{"formula": "amorphous mixed oxide of indium, gallium and zinc in the atomic proportions 2:1:3", "case": "O atom (bonded to 2 In, 1 Ga and 1 Zn; to 2 In and 1 Ga without the defect; 3.72 Å from the defect) at interstitial H (charge -1; as a hydroxyl; nearest metals Zn at 2.5 Å, Ga at 2.7 Å, Zn at 2.7 Å, In at 2.9 Å and In at 2.9 Å)", "xc": "LAK on r2SCAN geometries", "remark": "such values missed their lab check; a learned potential made the glass; it may ionize in a larger cell; metals trap two of the electrons, and in HSE06 such forms are almost never as stable as charge +1; includes a lasting rearrangement of the glass", "¹⁷O quadrupole coupling C_Q (eQV_zz/h) [MHz]": 3.41}
{"formula": "amorphous mixed oxide of indium, gallium and zinc in the atomic proportions 4:1:1", "case": "O atom (bonded to 2 In and 1 Ga; 2.85 Å from the defect) at an O vacancy with one H 3.2 Å away (charge -1; as H on metal; the missing O was bonded to 2 In, 1 Ga and 1 Zn; the metals nearest to the vacant site are Ga at 1.5 Å, In at 1.9 Å, In at 2.1 Å, Ga at 3.7 Å and In at 3.8 Å)", "xc": "LAK on r2SCAN geometries", "remark": "such values missed their lab check; a learned potential made the glass; it may ionize in a larger cell; metals trap two of the electrons, and in HSE06 such forms are almost never as stable as charge +1; includes a lasting rearrangement of the glass", "¹⁷O quadrupole coupling C_Q (eQV_zz/h) [MHz]": 3.47}
{"formula": "amorphous mixed oxide of indium, gallium and zinc in the atomic proportions 1:2:1", "case": "O atom (bonded to 1 In, 1 Ga and 2 Zn; 3.38 Å from the defect) at an O vacancy holding one H (charge -1; as H on metal; the missing O was bonded to 1 In, 1 Ga and 1 Zn; nearest metals Ga at 1.6 Å, Zn at 1.7 Å, In at 2.5 Å, Zn at 3.2 Å and Ga at 3.2 Å)", "xc": "DFT (r2SCAN)", "remark": "such values missed their lab check; a learned potential made the glass; metals trap two of the electrons, and in HSE06 such forms are almost never as stable as charge +1", "¹⁷O quadrupole coupling C_Q (eQV_zz/h) [MHz]": 2.51, "quadrupole asymmetry parameter η": 0.71}
{"formula": "amorphous oxide of In and Ga in the atomic ratio 1:2", "case": "O atom (bonded to 1 In and 2 Ga at 1.83 to 2.18 Å) (the lower in coupling of 2 such), quenched structure 8, no defects", "xc": "r2SCAN with semicore states", "remark": "such values missed their lab check; a learned potential made the glass", "¹⁷O quadrupole coupling C_Q (eQV_zz/h) [MHz]": 4.26}
{"formula": "amorphous oxide of Ga and Zn in the atomic ratio 1:2", "case": "O atom (bonded to 2 Ga and 1 Zn; 2.98 Å from the defect) at an O vacancy (charge 0; the missing O was bonded to 3 Ga and 1 Zn; nearest metals Ga at 1.6 Å, Ga at 1.7 Å, Ga at 2.1 Å, Zn at 2.4 Å and Ga at 3.1 Å)", "xc": "LAK on r2SCAN geometries", "remark": "such values missed their lab check; a learned potential made the glass", "¹⁷O quadrupole coupling C_Q (eQV_zz/h) [MHz]": 5.81}
{"formula": "amorphous oxide of In and Ga in the atomic ratio 1:5", "case": "O atom (bonded to 2 In and 1 Ga; 2.74 Å from the defect) at interstitial H (charge +1; as a hydroxyl; nearest metals Ga at 2.4 Å, Ga at 2.5 Å, Ga at 2.7 Å, Ga at 2.7 Å and In at 3.5 Å)", "xc": "HSE06 on r2SCAN geometries", "remark": "such values missed their lab check; a learned potential made the glass; includes a lasting rearrangement of the glass", "¹⁷O quadrupole coupling C_Q (eQV_zz/h) [MHz]": 5.65}
{"formula": "amorphous mixed oxide of indium, gallium and zinc in the atomic proportions 2:3:1", "case": "O atom (neighbours Ga at 1.82 Å (which has 4 O), In at 2.06 Å (6 O), In at 2.20 Å (4 O); 2.41 Å from the defect) at an O vacancy with one H 2.6 Å away (charge -1; as H on metal; the missing O was bonded to 3 In; the metals nearest to the vacant site are In at 1.5 Å, In at 2.0 Å, In at 2.3 Å, Ga at 3.1 Å and Zn at 3.2 Å)", "xc": "DFT (r2SCAN)", "remark": "such values missed their lab check; a learned potential made the glass; metals trap two of the electrons, and in HSE06 such forms are almost never as stable as charge +1", "¹⁷O quadrupole coupling C_Q (eQV_zz/h) [MHz]": 4.45, "quadrupole asymmetry parameter η": 0.53}
{"formula": "amorphous mixed oxide of indium, gallium and zinc in the atomic proportions 10:1:1", "case": "O atom (bonded to 4 In; 3.25 Å from the defect) at interstitial H (charge -1; as a hydroxyl; nearest metals In at 2.7 Å, In at 2.8 Å, In at 2.8 Å, In at 3.0 Å and In at 3.0 Å)", "xc": "LAK on r2SCAN geometries", "remark": "such values missed their lab check; a learned potential made the glass; metals trap two of the electrons, and in HSE06 such forms are almost never as stable as charge +1; includes a lasting rearrangement of the glass", "¹⁷O quadrupole coupling C_Q (eQV_zz/h) [MHz]": 3.55}
{"formula": "amorphous mixed oxide of indium, gallium and zinc in the atomic proportions 3:2:1", "case": "O atom (bonded to 1 In and 2 Ga at 1.85 to 2.07 Å), quenched structure 5, no defects", "xc": "r2SCAN with semicore states", "remark": "such values missed their lab check; a learned potential made the glass", "¹⁷O quadrupole coupling C_Q (eQV_zz/h) [MHz]": 5.27}
{"formula": "amorphous oxide of In and Ga in the atomic ratio 1:1", "case": "O atom (bonded to 2 In and 1 Ga; 2.58 Å from the defect) at an O vacancy holding one H (charge -1; as H on metal; the missing O was bonded to 2 In and 1 Ga; nearest metals Ga at 1.5 Å, In at 1.8 Å, In at 2.3 Å, Ga at 3.0 Å and Ga at 3.3 Å)", "xc": "LAK on r2SCAN geometries", "remark": "such values missed their lab check; a learned potential made the glass; it may ionize in a larger cell; metals trap two of the electrons, and in HSE06 such forms are almost never as stable as charge +1; the sign means little, as η is near 1", "¹⁷O quadrupole coupling C_Q (eQV_zz/h) [MHz]": -5.82}
{"formula": "amorphous InGaZnO4 (cooled at 270 K/ps)", "case": "O atom (bonded to 1 In, 1 Ga and 2 Zn; 3.17 Å from the defect) at interstitial H (charge -1; as a hydroxyl; nearest metals In at 2.4 Å, In at 2.6 Å, Zn at 2.6 Å, Zn at 2.8 Å and Ga at 2.9 Å)", "xc": "DFT (r2SCAN)", "remark": "such values missed their lab check; a learned potential made the glass; it may ionize in a larger cell; metals trap two of the electrons, and in HSE06 such forms are almost never as stable as charge +1; includes a lasting rearrangement of the glass", "¹⁷O quadrupole coupling C_Q (eQV_zz/h) [MHz]": -3.28, "quadrupole asymmetry parameter η": 0.45}
{"formula": "amorphous In-Zn oxide (In:Zn = 5:1)", "case": "O atom (bonded to 4 In; 3.25 Å from the defect) at interstitial H (charge -1; as H on metal; nearest metals In at 1.7 Å, In at 1.8 Å, In at 2.7 Å, Zn at 3.4 Å and Zn at 3.6 Å)", "xc": "LAK on r2SCAN geometries", "remark": "such values missed their lab check; a learned potential made the glass; usually not the lowest form at this charge", "¹⁷O quadrupole coupling C_Q (eQV_zz/h) [MHz]": -1.62}